Task: estimate the r²SCAN+rVV10 result for InGaGe₂Te (space group #160).
Answer: formation energy -0.03 eV per atom

Task: estimate the r²SCAN result for TaMoO (space group #194).
Answer: formation energy -1.20 eV per atom

Q: What does r²SCAN give for Cs₂HgO₂ (space group #139)?
A: The formation energy is -1.16 eV per atom.

Q: What does r²SCAN give for KBaRuH₆ (space group #119)?
A: The formation energy is -0.38 eV per atom.

Q: What does r²SCAN+U give for CoFeF₆ (space group #2)?
A: The formation energy is -2.37 eV per atom.

Q: What does HSE06 give for Ba₃Ta₄TcO₁₅ (space group #127)?
A: The formation energy is -2.91 eV per atom.

Task: estimate the r²SCAN result for Mn₂Ir₄Al₃ (space group #139).
Answer: formation energy -0.83 eV per atom

Task: estimate the r²SCAN result for potassium oxide (K₂O) (space group #227).
Answer: formation energy -1.05 eV per atom
When K2O (Fm-3m) is measured, the formation enthalpy is -361.5 kJ/mol (298 K).

Q: What does r²SCAN+rVV10 give for NbVO₄F₂ (space group #2) (NSP calculation)?
A: The formation energy is -2.85 eV per atom.

Task: estimate the r²SCAN result for Hf₅Ti₂B₂ (space group #36).
Answer: formation energy -0.35 eV per atom

Q: What does r²SCAN give for MnCoAl₂ (space group #123)?
A: The formation energy is -0.41 eV per atom.

Task: estimate the r²SCAN+rVV10 result for strontium metaphosphate (SrP₂O₆) (space group #4).
Answer: formation energy -2.76 eV per atom
Measurements on SrP2O6 (phase not stated) find a formation enthalpy of -587.5 kcal/mol (derived from vapour pressure data, Knudsen effusion).